Computed values

Sc2GaAlO6 (space group R3); HSE06 (remark: doubtful: it includes the strain energy of another functional's geometry); energy of mixing from Ga3AlO6 and Sc3AlO6 in the R3 structure 6.321 meV/atom